DFT results

Q: What does HISS give for O-deficient site (V_O) with added N close to the a-SiO2/a-InGaZnO4 interface (1.6 Å deep in a-SiO2, measured from interface 1) (remark: one site in one model; shallow levels aren't counted)?
A: The stable charge state at the VBM of amorphous InGaZnO4 is 1 e and the q(EF = E_CBM), a-InGaZnO4 is -1 e.

Q: What does DFT-HSE06 give for a V_O + NH complex near the a-Al2O3/a-InGaZnO4 interface (0.7 Å deep in a-InGaZnO4, measured from interface 2) (remark: one site in one model; shallow levels aren't counted; the passivant doesn't stay bonded at the defect; includes a wider rearrangement of the stack)?
A: The stable charge state at the VBM of amorphous InGaZnO4 is 4 e and the q(EF = E_CBM), a-InGaZnO4 is 0.00 e.

Task: estimate the TASK result for near-interfacial V_O in an amorphous HfO2/InGaZnO4 bilayer, both layers amorphous (2.4 Å deep in a-InGaZnO4, measured from interface 1) (remark: one site in one model; shallow levels aren't counted; includes a wider rearrangement of the stack; a lower structure may be missing).
Answer: stable charge state at the VBM of amorphous InGaZnO4 2 e and q(EF = E_CBM), a-InGaZnO4 0.00 e